Within r²SCAN, YAgSSe (space group Cmm2) is found to have a volume per atom of 23.2 Å3/atom.

Within GGA-PBEsol, CdZn3Si2O8 (space group #166) (remark: without LO-TO splitting) is found to have a maximum zone-center phonon frequency (no LO-TO splitting) of 807 cm-1.

Within r2SCAN+D3(BJ), NbMoS3Se (space group #156) (-1.5% [11-20] uniaxial strain) is found to have a lowest optical phonon frequency at Γ (imaginary shown as negative) of 26.26 cm-1.

MgHg4STe4 (space group #119) (ε_biax = -0.75% in the (001) plane) was studied in N12, where its volume per atom equals 32.7 Å3/atom.

Within PET-MAD-S 1.6 (machine-learned potential), BaScZn (space group #123) is found to have a C44 of 19.97 GPa, an isotropic Poisson ratio (VRH) of 0.276, an isotropic aggregate V_P of 3.425 km/s, an aggregate shear-wave velocity V_S of 1.905 km/s and a Debye characteristic temperature from elastic data of 204.9 K.

CdHg2In3Sb3Te3 (space group Cm) was studied in r²SCAN, where its lowest optical phonon frequency at Γ (imaginary shown as negative) equals 23.18 cm-1.

Within r²SCAN, Ta6NiPt3 (space group Amm2) is found to have a lowest optical phonon frequency at Γ (imaginary shown as negative) of 32.18 cm-1.

CoPdNi4 (space group #65) (ε_biax = +2.25% in the (001) plane) was studied in HSE (remark: doubtful: it relaxed to a cell whose proportions differ from the given one's by over 8%), where its magnetization M equals 0.96 Bohr magnetons per atom.

ScZrSnN (space group #187) was studied in GGA-PBEsol, where its lowest optical phonon frequency at Γ (imaginary shown as negative) equals 65.44 cm-1, its ρ_ab (phonon-limited, 300 K) equals 16.80 μΩ·cm, its c-axis resistivity due to electron-phonon scattering at 300 K equals 119.4 μΩ·cm, its λ equals 0.358 and its electron mean free path at 300 K equals 8.156 nm.

Mo2TiSi3 (space group #38) (+0.75% [010] uniaxial strain) was studied in r²SCAN, where its lowest optical phonon frequency at Γ (imaginary shown as negative) equals 113.7 cm-1.

When unstrained Ni2Si (Pnma) is measured, the plasma energy is 2.4 eV (optical). Within r²SCAN, Ni2Si (space group #59) (at the lattice parameters of Ni2Ge) is found to have an electronic DOS in a window of about ±0.2 eV centered on the Fermi energy of 0.362 states/eV per atom, an isotropically averaged Drude plasma energy of 4.075 eV and a direction-averaged resistivity scaling figure of merit (ρ_0λ) of 14.44 10⁻¹⁶ Ω m².

ZrFeRhGa (space group F-43m) (at 12 GPa) was studied in r²SCAN (remark: doubtful: the gap is so narrow that the bands may be crossed or inverted), where its computed energy band gap equals 0.04 eV.